Simulation summary

* ZnMg2Te3 (space group #9): ωB97X theoretical smallest valence-to-conduction band gap at the same k-point 7.000 eV
* ordered Sc0.5Al0.5N (space group #10): evGW@r2SCAN theoretical smallest valence-to-conduction band gap at the same k-point 2.391 eV
* Sc3AlN4 (space group Pm-3m), at 5 GPa: PBE0 theoretical smallest valence-to-conduction band gap at the same k-point 2.083 eV
* Ba3Se2Te (space group #164), in the Sr3Se2Te lattice: DD-RSH-CAM theoretical smallest valence-to-conduction band gap at the same k-point 2.675 eV
* Na2ScBiS4 (space group P2/m): RS-DDH theoretical smallest valence-to-conduction band gap at the same k-point 3.046 eV
* InLu3S6 (space group #146), in the Y3InS6 lattice: DFT (PBEsol) theoretical smallest valence-to-conduction band gap at the same k-point 1.991 eV
* Zn2Cd3MgO6 (space group #156): HSEsol theoretical smallest valence-to-conduction band gap at the same k-point 1.307 eV
* Ca3N2 (space group P-3m1): DSH theoretical smallest valence-to-conduction band gap at the same k-point 3.291 eV; vs measured: Ca3N2 (α, anti-bixbyite, Ia-3): band gap 1.55 eV
* Al2PBi (space group #122), +3% uniaxial deformation along [001], cell otherwise fixed: HLE17 theoretical smallest valence-to-conduction band gap at the same k-point 1.169 eV
* BaNaAs (space group #216), in the NaBaSb lattice: HSE06 hybrid DFT theoretical smallest valence-to-conduction band gap at the same k-point 1.557 eV
* Sc2Br4ICl (space group #8): r2SCAN+D3(BJ) theoretical smallest valence-to-conduction band gap at the same k-point 3.071 eV
* Ga4PAs2Sb (space group #115): DFT (PBEsol) theoretical smallest valence-to-conduction band gap at the same k-point 0.301 eV
* GaInBP3 (space group #156), -1% [0001] uniaxial strain: DFT-LDA theoretical smallest valence-to-conduction band gap at the same k-point 0.240 eV
* AuRb4I3 (space group #65): HSE06 hybrid DFT theoretical smallest valence-to-conduction band gap at the same k-point 3.824 eV
* CdCaAsH (space group #186), +0.5% [11-20] uniaxial strain: HSE06 hybrid DFT theoretical smallest valence-to-conduction band gap at the same k-point 1.894 eV, strain energy 0.127 meV/atom, σ (uniaxial, tension positive) 0.421 GPa
* copper(I) cyanide (space group #160), in the AgCN lattice: HSE06+D3 theoretical smallest valence-to-conduction band gap at the same k-point 4.691 eV